First-principles data

Sr3Al2Hf2SiO12 (I41/acd) | HSE06 | calculated electronic band gap 5.81 eV
(20-21)-oriented Sc2TiCO2 surface (P63/mmc) | r2SCAN (remark: perhaps lowered by a distortion) | specific surface energy 1.64 J m-2
Al14P8Te9 (P21) | r2SCAN | cell volume per atom 29.4 Å3/atom
MnCoNiSi (F-43m) | r2SCAN | largest atomic magnetic moment 3.55 μ_B | μ_0M_s 1.50 T | magnitude of the spin polarisation of the Fermi-level density of states 7 % | min(E_non-FM) − E_FM 103 meV per magnetic atom
titanium dioxide(B) | r2SCAN | magnetic moment per atom 0.00 μ_B/atom
TaAlB4 (Immm) | r2SCAN | magnetic moment per atom 0.00 μ_B/atom
Sc4InN3 (P63/mmc) | r2SCAN | cell volume per atom 14.2 Å3/atom
Sr4SnO6 (R-3c) | HSE06 | calculated lowest direct bandgap 4.79 eV